Simulation summary

At the MACE-MPA-0 (machine-learned potential) level, a neutral B interstitial in Zr2PdGe2 (P4/mbm) (30-atom cell, from the pure elements) shows a formation energy E_f of 0.16 eV.
At the LDA level, a neutral C interstitial in Ga5AlSn (P4/mmm) (28-atom cell, from the pure elements) (remark: doubtful: it includes the strain energy of another functional's geometry) shows a formation energy E_f of 4.59 eV.
At the PET-MAD-S 1.6 (machine-learned potential) level, the neutral Te self-interstitial (Te_i) in Sn4S6SeTe (R3m, No. 160) (pure-element reservoirs, 24-atom supercell) shows a formation energy E_f of 1.69 eV.
According to PBEsol, a neutral V interstitial in MgMnVP2O8F2 (P-1) (30-atom cell, from the pure elements) has a formation energy E_f of -0.62 eV.